First-principles data

Q: What does r2SCAN+rVV10 give for an N atom (bonded to 2 C and Ta, and to Hf of the surface; N-C 1.49 Å, N-Ta 2.08 Å, N-surface Hf 2.36 Å) of intact adsorbed Ta(NMe2)5 on F-terminated m-HfO2(-111) (18.3 F nm⁻²) (coverage = 0.76/nm2) (remark: the surface is metastable, as it has a lower form; a bond of the surface opens)?
A: The perpendicular height above the outermost heavy atom of the adsorbate-free substrate is 2.0 angstrom.